DFT results

amorphous InGaZnO4 cooled from the melt at 270 K/ps, In atom (bonded to 5 O; 3.96 Å from the defect) at an O vacancy (charge +2; the missing O was bonded to 2 In and 1 Zn; nearest metals Zn at 2.0 Å, In at 2.5 Å, In at 2.6 Å, Zn at 2.8 Å and Zn at 3.0 Å)
functional: DFT-r2SCAN
remark: such values missed their lab check, which had only other elements; a learned potential made the glass; includes a lasting rearrangement of the glass
QCC C_Q for In-115: -289 MHz
quadrupolar asymmetry: 0.24

amorphous-phase In2O3, In atom (with a share of the trapped electrons; neighbours O at 2.07, 2.12, 2.20, 2.39 and 2.51 Å; nearest metal In at 2.87 Å; 1.84 Å from the defect) at an O vacancy (charge 0; the missing O was bonded to 4 In; nearest metals In at 1.6 Å, In at 1.8 Å, In at 2.2 Å, In at 2.5 Å and In at 3.6 Å)
functional: DFT-r2SCAN
remark: such values missed their lab check, which had only other elements; a learned potential made the glass
QCC C_Q for In-115: -239 MHz
quadrupolar asymmetry: 0.45